DFT results

Compound; Symmetry; experiment; Method; Result
RbLiY2S4; R-3m; -; r²SCAN+rVV10; volume per atom 23.5 Å³ per atom
ThMn2Ni2Cu; P6/mmm, hexagonal; -; DFT-PBE; volume per atom 15.3 Å³ per atom
PbZrO3; Pnma, orthorhombic; -; DFT-r2SCAN; magnetic moment per atom 0.00 μB per atom
La2Hf2Ta2N5; R3m, rhombohedral; -; DFT-r2SCAN; volume per atom 13.9 Å³ per atom
MnTcO3; R3, rhombohedral; -; r²SCAN+U; mass per unit volume 5.90 g/cm3
wurtzite GaN; -; electronic permittivity = 5.35; DFT-r2SCAN; electronic part of the relative permittivity at the r²SCAN level 5.39
LiScMo3O8; P3m1; -; r²SCAN+U; volume per atom 10.8 Å³ per atom
KMn2PS; I4mm, tetragonal; -; r²SCAN+rVV10; magnetic moment per atom 0.00 μB per atom